Cu2MoO4 (space group P4/nbm) by HSE => net magnetic moment μ 0.0 μ_B/atom
Y11W12SbO48 (space group Cm) by r²SCAN+U (remark: the magnetic order is undecided) => net magnetic moment μ 0.2 μ_B/atom
ThHfO4 (space group C2/c) by r²SCAN => modulus of rigidity (G) 81 GPa, Young's modulus (Y) 211 GPa
tetragonal Ag<sub>15</sub>Be<sub>8</sub>AuGe<sub>8</sub>O<sub>32</sub> (space group #82) by HSE => atomic volume 12 Å3/atom
monoclinic AgZnInTe<sub>3</sub> (space group #8), neutral tellurium vacancy (V<sub>Te</sub>) by r²SCAN+rVV10 => M<sub>tot</sub>(with vacancy) − M<sub>tot</sub>(pristine) 0.00 Bohr magnetons
(010)-oriented orthorhombic GdIn<sub>12</sub>Al<sub>3</sub>F<sub>24</sub> surface (space group #69) by r²SCAN (remark: perhaps lowered by a distortion) => E<sub>surf</sub> 0.0 J m-2
(11-21)-oriented hexagonal TaWSi surface (space group #189) by r²SCAN (remark: on the WSi side of (11−21), with the saddle 0.13 eV below the gas) => dissociative adsorption barrier of gas-phase CH<sub>4</sub> (r2SCAN) 0.00 eV
monoclinic Li<sub>2</sub>Nb<sub>4</sub>O<sub>11</sub> (space group #15) by r²SCAN => net magnetic moment μ 0.0 μ_B/atom